Computed values

| Compound | Space group | Method | Calculated smallest direct gap [eV] |
|---|---|---|---|
| trigonal GeSiO₄ | P3̄m1 | SCAN | 4.673 |